Computed values

Si(001)-(2×1) surface terminated with hydrogen except at the reaction site, band of the antisymmetric Ge-H stretch of GeH3 bonded to Si (4 modes per cell) at the reacting site after the step Ge2H6(g) → GeH3* + GeH3* (at the two atoms of one dimer (bare Si and bare Si)), in-plane cell area of 2.4 nm² by r²SCAN+rVV10 (remark: not checked against measurements; this method's intensities are noisy on Si and Ge, and weak ones by twofold or more; the product may have lower forms) -> infrared intensity (per cell, field normal to the surface) 17 km/mol
hydroxylated (101) face of α-cristobalite SiO2 with 4.9 OH nm⁻² present as single silanols, band of the Si-O stretch of OH bonded to Si (mixed with the motion of the slab's own bonds; one mode per cell) at the reacting site after the step O-Hf(C5H5)(NMe2)2* → O-HfH(C5H5)(NMe2)* + MeN=CH2 (earlier: HfCp(NMe2)3 binds at O-H and loses NMe2 as HNMe2), in-plane cell area of 1.6 nm² by rev-vdW-DF2 (remark: not checked against measurements; the product may have lower forms) -> infrared intensity (per cell, field normal to the surface) 39 km/mol